First-principles data

At the DFT-PBEsol level, V3Fe2(101) surface (space group P4/mmm) (11.2 Å thin film) (remark: doubtful: two programs disagree under PBEsol) shows a net moment of 0.07 μB/atom.